Ru6YP4 in P-6m2, No. 187, neutral Ru-site vacancy (VRu) (12-fold site), 33-atom cell / optB88-vdW (remark: doubtful: the average over energy may be far from the value at the Fermi level itself, and can even change the other way) / density of states within about 0.4 eV of the Fermi level 0.511 states/eV per atom
HgZn2S3 in P21, (110) surface, 7.6 Å film / hybrid DFT (HSE06) / calculated smallest direct gap 2.830 eV
CsGaBr4 in Pnma, (100) surface, 12.2 Å film / DFT (r2SCAN) / ionization energy 7.00 eV
PdSrAs in P63/mmc, No. 194, Cd on the Pd site (CdPd), 1 in 8 / hybrid DFT (HSE06) / density of states within about 0.4 eV of the Fermi level 0.248 states/eV per atom
SnGe5SSe5 in Pm, Te substituting for Se (site 5 of 5), 1 in 10 / DFT (r2SCAN) / substitution energy 0.34 eV
pyrite-type PbO2, (001)-oriented surface, 5.4 Å film / DFT (LDA) (remark: doubtful: it includes the strain energy of another functional's geometry) / surface energy 1.29 J/m²
La4N2O3 in C2/m, (010) surface, 5.5 Å film / DFT (LDA) / ionization energy 3.14 eV
VTiGe in P4/nmm, No. 129, (001)-oriented surface, 14.0 Å film / DFT (r2SCAN) / work function 3.35 eV
SnGe3 in R-3m, No. 166 / revTPSS / density of states within about 0.4 eV of the Fermi level 0.077 states/eV per atom
η-Cu2Ti4O / AM05 / density of states within about 0.4 eV of the Fermi level 0.964 states/eV per atom / spin polarisation near the Fermi level -0.80 % / largest spin moment on one atom 0.050 μB
In4N2PAs in P-42m, No. 111 / OFR2 / calculated gap between filled and empty levels 0.000 eV
Ga6La3Si5Ge in R3, No. 146 / DFT (r2SCAN) / formation energy -0.42 eV per atom